r²SCAN+SOC predicts that a neutral vacant Sb site (Va_Sb) in Ti4SiC2Sb in P-6m2 (32-atom cell, chemical potentials of the pure elements) (remark: doubtful) has a ΔEf of 0.55 eV.
SevenNet-0 (machine-learned potential) predicts that a neutral Ni-on-Nb antisite in Nb6NiAu in Pm-3 (32-atom cell, from the pure elements) has a ΔEf of 0.18 eV.